Simulation summary

- 4H-silicon carbide [P6$_3$mc], F$_{i}$–Be$_{Si}$, most favourable atomic arrangement for each defect charge: DD-r2SCAN (remark: not checked against measurements) E(0/-) - E$_{VBM}$ 1.28 eV, d(E$_T$ − E$_V$)/dp, 0/-1 level -4 meV/GPa, pressure coefficient of the (0/-1) transition level relative to the conduction band, as depth below the CBM 7 meV/GPa
- Ni(CH$_2$CHCH$_2$)$_2$* → Ni(CH$_2$CHCH$_2$)(CH$_2$CHCH)* + H* over Ni-terminated δ-phase Ni$_2$Si(100) (setting b < a < c) carrying 22.9 Ni atoms nm⁻², slab area 1.05 × 10⁻¹⁴ cm² per cell: r2SCAN+rVV10//rev-vdW-DF2 (remark: the same calculation in rev-vdW-DF2 missed its lab check on clean surfaces' barriers; may include the slab's own magnetism; the program warned about an electronic state) TS energy vs. gas-phase reactant -3.35 eV, coverage-induced shift of the transition-state energy from its clean-surface value, both relative to the gas phase -0.74 eV
- monoclinic hafnium oxide, Cu$_{i}$–Zr$_{Hf}$, charge +2, spin 1/2, about C1 symmetry, nucleus: Zr with 7 O at 2.04 to 2.26 Å, part of the defect, 3.8 Å from the atom with the most spin: PBEsol on HSE06 geometries (remark: hardly checked against measurements for such a metal; the isotropic part is numerically unsure by about 3 MHz; the isotropic part lacks core polarization) ⁹¹Zr Fermi contact term A$_{iso}$ -0.95 MHz
- BH$_3$ on the hfac-covered Rh(111) surface (1.3 hfac nm⁻²), 1.57 nm² cell, hfac: hexafluoroacetylacetonate: r2SCAN+rVV10//rev-vdW-DF2 (remark: the same calculation in rev-vdW-DF2 missed its lab check on clean surfaces; the slab's lower magnetic state isn't used; the clean surface's cell may differ in width) change in E$_{ads}$ with respect to the pristine surface (positive = less strongly bound) -0.01 eV
- low-cristobalite SiO$_2$ (101) facet terminated by single silanols at 4.9/nm², surface O atom (bonded to Si, and to Sb of the adsorbate; 0.4 Å below the adsorbate-free surface's top heavy atom) beside the adsorbed product of the step O-Sb(NMe2)2* + H → O-Sb(NMe2)(NMeCH2)* + H2 (earlier: Sb(NMe2)3 binds at O-H and loses NMe2 as HNMe2), coverage = 0.61/nm2: r2SCAN on r2SCAN+rVV10 geometries (remark: the product may have lower forms) O Bader charge (ground state) -1.47 e
- NH$_2$/NH-terminated β-Si$_3$N$_4$(0001) (6.0 NH$_2$ nm⁻², 6.0 NH nm⁻²), band of the wag of NH2 bonded to Hf and Si (one mode per cell) at the reacting site before the step N-Hf(NH2)(NMe2)2* + NH3 → N-Hf(NH2)2(NMe2)* + HNMe2 (earlier: Hf(NMe2)4 binds at N-H and loses NMe2 as HNMe2, then NH3 replaces the grafted group's NMe2 with NH2, releasing HNMe2), computational cell 1.5 nm² in area: PBEsol (remark: such values missed their lab check in r2SCAN+rVV10) ν̃_harm 784 cm⁻¹
- diamond cubic Si [Fd-3m], Be on Si's site, charge -1, spin 1/2, about Cs symmetry, nucleus: Si with 4 Si at 2.36 to 2.37 Å, 5.8 Å from the atom with the most spin: PBEsol on HSE06 geometries (remark: probably depends on the cell's size) ∫(ρ↑ − ρ↓) dV over the atom's Voronoi cell 0.022 electrons
- amorphous ternary oxide containing indium and zinc in a mole ratio of 1 to 1, H atom (of a hydroxyl; nearest O at 0.974 and 2.02 Å; its O has Zn at 2.04 Å (which has 4 O), Zn at 2.11 Å (5 O), Zn at 2.14 Å (4 O)) at interstitial H (charge -1; as a hydroxyl; nearest metals Zn at 2.4 Å, Zn at 2.5 Å, Zn at 2.6 Å, Zn at 2.8 Å and In at 3.3 Å): r²SCAN (remark: such values missed their lab check, which had only other elements; a learned potential made the glass; it may ionize in a larger cell; metals trap two of the electrons, and in HSE06 such forms are almost never as stable as charge +1) ²H quadrupole coupling constant C_Q 0.271 MHz, asymmetry parameter of the nuclear quadrupole interaction 0.04
- monolayer puckered SnS (free-standing) containing F_S: HSE06 (remark: such values missed their lab check) E(+/-) - E$_{VBM}$ 1.58 eV, E$_{CBM}$ - E(+/-) 0.65 eV, (+1/-1) charge transition level relative to the vacuum level -3.63 eV
- CH3C(CH2)NCCH3* → CH3CNC(CH2)CH2* + H* step on a θ-CuAl2(101) slab with mixed Al/Cu termination: optB88-vdW//rev-vdW-DF2 (remark: the same calculation in rev-vdW-DF2 missed its lab check) activation energy from the adsorbed reactant 1.05 eV
- *NH$_2$N → *NH$_2$ + *N over Pt(111): harmonic transition-state theory on RPBE//rev-vdW-DF2 log10 k$_{fwd}$ (s⁻¹) at 200 °C 2.3, log10 k$_{fwd}$ (s⁻¹) at 300 °C 4.2, log10 k$_{fwd}$ (s⁻¹) at 400 °C 5.5, log₁₀(k_−1/s⁻¹), reverse step, per site with θ = 1 for each reacting adsorbate, T = 300 °C 1.4
- initially unpassivated gold (100) surface with chlorine adsorbed to an areal density of 0.7 atoms/nm², reaction HCl(g) → Cl(surface) + 1/2 H2(g), periodic surface cell, 1.34 nm² in area: r2SCAN+rVV10 (remark: this method missed its lab check) average ΔE of reaction over the coverage range from zero to the present coverage -0.61 eV
- rhombohedral indium monoselenide, Ag$_{i}$: DD-RSH-CAM + a hydrogenic model with r2SCAN's band mass (remark: a lower state may be missing; less sure for a partly filled d or f shell; this method missed its lab check) E(+/0) - E$_{VBM}$ 1.43 eV, E$_{CBM}$ - E(+/0) 0.02 eV
- amorphous In-Zn oxide (In:Zn = 1:3), O atom (bonded to 1 In and 3 Zn; 3.74 Å from the defect) at an O vacancy (charge +2; the missing O was bonded to 2 In and 1 Zn; nearest metals In at 2.4 Å, In at 2.4 Å, Zn at 2.7 Å, Zn at 3.0 Å and Zn at 3.4 Å): HSE06 on r2SCAN geometries (remark: such values missed their lab check; a learned potential made the glass) ¹⁷O quadrupole coupling C_Q (eQV_zz/h) 2.82 MHz
- amorphous ternary oxide containing gallium and zinc in a mole ratio of 1 to 5, O atom (of a hydroxyl; neighbours Zn at 1.97 Å (which has 4 O), Zn at 1.98 Å (4 O), Zn at 2.46 Å (5 O); H at 0.971 Å; 0.97 Å from the defect) at interstitial H (charge +1; as a hydroxyl; nearest metals Zn at 2.3 Å, Zn at 2.3 Å, Zn at 2.5 Å, Zn at 2.6 Å and Zn at 2.6 Å): LAK with a full core hole on r2SCAN geometries (remark: such values missed their lab check; a learned potential made the glass) defect-induced shift of the same atom's O K-edge onset 1.68 eV, E$_{centroid}$(with defect) − E$_{centroid}$(without defect) for the same atom's O K-edge absorption 0.87 eV
- amorphous Si$_2$N$_2$O terminated with 1.7 NH$_2$, 3.4 OH and 3.4 NH per nm², surface O atom (bonded to H and Si, and to Al of the adsorbate; donating an H bond to O; 1.3 Å below the adsorbate-free surface's top heavy atom) beside intact adsorbed AlMe2Cl, coverage = 0.85/nm2: r2SCAN ΔSCF on r2SCAN+rVV10 geometries (remark: its lab check passed, but had no case like this; one small patch, and a learned potential made the glass; the surface is metastable, as it has a lower form) O 1s binding energy (referenced to the vacuum level of the adsorbate-free surface, calibrated to one measured line) 537.83 eV, E$_B$(O 1s) − E$_B$(substrate O 1s) 1.48 eV, initial-state component of the O 1s binding energy shift with respect to the substrate line 1.12 eV, final-state component of the O 1s CLS (referenced to the substrate line) 0.36 eV